| Compound | Symmetry | System | Method | Remark | Result |
|---|---|---|---|---|---|
| Cu3Au-type PtCu3 | - | - | optPBE-vdW | - | density of states within about 0.4 eV of the Fermi level 0.489 states/eV per atom |
| Cr2Ti4TaNbN8 | C2/m | - | PBEsol | - | density of states within about 0.4 eV of the Fermi level 0.582 states/eV per atom; spin polarisation near the Fermi level 12.67 %; largest spin moment on one atom 1.645 μB; energy of mixing from CrTi2NbN4 and CrTi2TaN4 in the P2/m structure -0.624 meV/atom |
| Mg2Ir5ZnB2 | P4/mbm | neutral Ir-on-Zn antisite, 40-atom cell | r2SCAN+SOC | - | density of states within about 0.4 eV of the Fermi level 0.399 states/eV per atom |
| rhombohedral Nb2Cr3Co | R-3m, rhombohedral | neutral Nb-site vacancy, 24 atoms/cell | HSE06 | - | density of states within about 0.4 eV of the Fermi level 0.781 states/eV per atom |
| hexagonal Ta3V2N5 | P-6m2, hexagonal | neutral N-site vacancy (site 3 of 3), 40 atoms/cell | rev-vdW-DF2 | - | density of states within about 0.4 eV of the Fermi level 0.203 states/eV per atom |
| tetragonal VNi6Si | P4/mmm, tetragonal | Pt on the Ni site (next to 8 Ni and 4 Si), dopant: Pt, 8.33% | HSE12s | doubtful: the average over energy may be far from the value at the Fermi level itself, and can even change the other way | density of states within about 0.4 eV of the Fermi level 0.488 states/eV per atom |
| hexagonal Ta4InC3 | P63/mmc, hexagonal | - | WC | - | density of states within about 0.4 eV of the Fermi level 0.276 states/eV per atom |
| orthorhombic RuCo3Cu2 | Amm2, orthorhombic | neutral Cu-site vacancy (next to 6 Co and 6 Cu), 36 atoms/cell | r2SCAN | - | density of states within about 0.4 eV of the Fermi level 0.864 states/eV per atom; spin polarisation near the Fermi level -42.52 %; net spin moment of the cell 37.07 μB; largest spin moment on one atom 2.013 μB |
| hexagonal La5Sb3Br | P63/mcm, hexagonal | neutral antisite Br on the Sb sublattice, 36 atoms/cell | r2SCAN | - | density of states within about 0.4 eV of the Fermi level 0.729 states/eV per atom |
| hexagonal CaC6 | P63/mmc, hexagonal | neutral interstitial Ca, 42 atoms/cell | optB88-vdW | doubtful: the cell, or its vacuum, may be too small for this result | density of states within about 0.4 eV of the Fermi level 0.189 states/eV per atom |
| triclinic Cu3Nb2O8 | P-1, triclinic | Cl on the O site (site 3 of 4), dopant: Cl, 6.25% | PBEsol | not the ground state | density of states within about 0.4 eV of the Fermi level 0.284 states/eV per atom; spin polarisation near the Fermi level -51.45 %; net spin moment of the cell 4.997 μB; largest spin moment on one atom 0.579 μB |
| hexagonal Ta4Cr3 | P6/mmm, hexagonal | neutral Ta-site vacancy (14-fold site), 28 atoms/cell | PBEsol | - | density of states within about 0.4 eV of the Fermi level 0.886 states/eV per atom |
| tetragonal CaNiCuSi2 | I-4m2, tetragonal | - | LDA | - | density of states within about 0.4 eV of the Fermi level 0.480 states/eV per atom |
| monoclinic YPd6Cu6 | C2/m, monoclinic | neutral Cu-site vacancy (site 1 of 2), 26 atoms/cell | PBEsol | - | density of states within about 0.4 eV of the Fermi level 0.354 states/eV per atom |
| SnGe | Cm | - | BEEF-vdW | - | density of states within about 0.4 eV of the Fermi level 0.098 states/eV per atom |
| trigonal Ti2TaRu6Al3 | P-3m1, trigonal | - | PBEsol | - | density of states within about 0.4 eV of the Fermi level 0.680 states/eV per atom |
| tetragonal AuCu2 | I4/mmm, tetragonal | Ag on the Au site, dopant: Ag, 20% | HSE06 | - | density of states within about 0.4 eV of the Fermi level 0.228 states/eV per atom |
| tetragonal TaNbMoMn | P4mm, tetragonal | Fe on the Mn site, on 1 of 8 sublattice sites | PBEsol | - | density of states within about 0.4 eV of the Fermi level 0.688 states/eV per atom |
| tetragonal YFe2CoC | P4/mmm, tetragonal | - | HSE06 | - | density of states within about 0.4 eV of the Fermi level 0.354 states/eV per atom; spin polarisation near the Fermi level -80.35 %; largest spin moment on one atom 2.766 μB |
| orthorhombic MnPd4Cu2Ni2 | Imm2, orthorhombic | - | r2SCAN | - | density of states within about 0.4 eV of the Fermi level 0.619 states/eV per atom; spin polarisation near the Fermi level -45.71 %; largest spin moment on one atom 3.967 μB; energy of mixing from MnPd4Cu4 and MnPd4Ni4 in the I4/mmm structure 16.11 meV/atom |
| Zr8Zn7Cu | Cmmm | middle pair | HSE06 | - | density of states within about 0.4 eV of the Fermi level 0.472 states/eV per atom |
| cubic TiW3 | Fm-3m, cubic | neutral Ti-site vacancy, 32 atoms/cell | r2SCAN | - | density of states within about 0.4 eV of the Fermi level 0.744 states/eV per atom |
| cubic Nb3Ru | Pm-3n, cubic | - | TM | - | density of states within about 0.4 eV of the Fermi level 0.753 states/eV per atom |
| palladium | - | - | PBEsol | - | density of states within about 0.4 eV of the Fermi level 1.783 states/eV per atom |